DFT results

compound	space group	functional	remark	ΔH_mix relative to Cs2ZrCl6 (P-3m1) and Cs2ZrBr6 (P-3m1) [meV atom⁻¹]
ZrCs2Br5Cl	Cm	HSE06 hybrid DFT	doubtful: it includes the strain energy of another functional's geometry	1.318